Simulation summary

| formula | symmetry | theory | remark | mean Fermi velocity [10⁵ m/s] |
|---|---|---|---|---|
| HfGe | Cmcm | hybrid DFT (HSE06) | doubtful | 4.934 |
| LaHfPd2 | P4/mmm | BEEF-vdW | doubtful | 3.688 |
| Hf2PdIr | Fm-3m | WC | doubtful | 4.945 |
| ordered Ti0.5Zr0.5 | Pmma | DFT-PBEsol | doubtful | 2.505 |